Computed values

Ag3VTe4 [P-43m], +2% biaxial strain in the (110) plane, other dimensions held / PBEsol (remark: without LO-TO splitting) / top zone-centre optical mode 258 1/cm
tin silicide SnSi₃ [#115] / PBE0 / calculated bandgap 1.44 eV